First-principles data

Se vacancy with added 2 H near the interface of amorphous Al2O3 on monolayer WSe2, within 1L WSe$_2$, 1.6 Å away from interface no. 1 by HSE06+D3(BJ) (remark: one site in one model) → net magnetic moment (spin only) in charge state -2 2 Bohr magnetons, Hirshfeld spin on the main spin-bearing atom, W, q = -2 0.76 Bohr magnetons
Zn on Si's site near the interface of pseudomorphic Si0.75Ge0.25 on Si(001), 2.0 Å from interface 1 on the Si$_{0.75}$Ge$_{0.25}$ side, site with 4 Si neighbors by HSE06 (remark: one site in one model) → net magnetic moment (spin only) in charge state 0 0.00 Bohr magnetons, d(Zn–Si), shortest bond of the Zn atom, q = 0 2.362 Å, IAO charge of the Zn atom, charge state 0 1.22 e